DFT results

Within HSE06, a nearest-neighbor B(Si)–Cr(i) pair in silicon (Si) (charge +1, spin 2, about Cs symmetry, nucleus: Si with 4 Si at 2.36 to 2.42 Å and 1 Cr at 2.82 Å, 2.82 Å from the atom with the most spin, mean of 2 alike) (remark: the isotropic part lacks core polarization) is found to have a ²⁹Si HFC A_xx (principal value of smallest magnitude) of -1.29 MHz, a ²⁹Si principal hyperfine coupling constant (intermediate in magnitude) of -2.06 MHz and a ²⁹Si HF tensor principal value A_ii (largest in magnitude) of -6.40 MHz.